First-principles data

CePbAl2O6 (R32) (-2.4% biaxial strain in the (0001) plane) was studied in HSE06, where its computed E_gap equals 1.20 eV.
Within GW (G₀W₀@PBE), cubic AgTaO3 (silver tantalate) (Pm-3m) is found to have a computed E_gap of 2.59 eV.